First-principles data

| Crystal | Symmetry | System | Method | Remark | Result | measured |
|---|---|---|---|---|---|---|
| monoclinic Ta2Mn | P2_1/m | - | r²SCAN | - | density 14.80 g/cm³; mean distance to the nearest neighbour 2.529 Å; lattice constant a 2.834 Å; lattice constant b 4.378 Å; lattice constant c 7.541 Å; β of the conventional cell 90.93 ° | - |
| tetragonal Rb4TeSe | P4/mmm | - | r²SCAN | - | density 3.184 g/cm³; mean distance to the nearest neighbour 3.556 Å; lattice constant a 5.859 Å; lattice constant c 8.332 Å; mean distance from the Te site to its 8 nearest neighbours 3.655 Å | - |
| L12 TiAl3 | - | +0.5% (001) biaxial strain | r²SCAN | - | density 3.432 g/cm³; mean distance to the nearest neighbour 2.800 Å; shortest distance from Al to its first shell of neighbours 2.800 Å; longest distance from Al to its first shell of neighbours 2.811 Å; strain normal to the (001) plane -0.305 % | unstrained TiAl3 (I4/mmm): density = 3.4 g/cm³ |
| hexagonal SrPdCd4 | P-6m2 | - | r²SCAN | - | density 7.601 g/cm³; mean distance to the nearest neighbour 2.964 Å; lattice constant a 5.894 Å; lattice constant c 4.675 Å; mean distance from the Cd site to its first shell of neighbours 2.919 Å | - |
| Ta6VCr2Co3 | Immm | - | r²SCAN | doubtful | density 13.41 g/cm³; mean distance to the nearest neighbour 2.656 Å; lattice constant a 4.356 Å; lattice constant b 6.157 Å; lattice constant c 13.09 Å; mean distance from Cr to its 8 nearest neighbours 2.661 Å | - |
| monoclinic Sn2Ge2STe2Se | Pm | - | r²SCAN+rVV10 | - | density 5.646 g/cm³; mean distance to the nearest neighbour 2.652 Å; lattice constant a 4.714 Å; lattice constant b 4.062 Å; lattice constant c 11.50 Å; β of the conventional cell 90.76 ° | - |
| monoclinic InGa2Al3As4Bi2 | Cm | - | r²SCAN | - | density 5.482 g/cm³; mean distance to the nearest neighbour 2.526 Å; lattice constant a 15.66 Å; lattice constant b 4.207 Å; lattice constant c 10.07 Å; β of the conventional cell 105.9 ° | - |
| monoclinic Ca2Mn2Rh2AsP3 | C2 | - | r²SCAN | - | density 5.852 g/cm³; mean distance to the nearest neighbour 2.445 Å; lattice constant a 5.633 Å; lattice constant b 10.08 Å; lattice constant c 5.636 Å; β of the conventional cell 90.26 ° | - |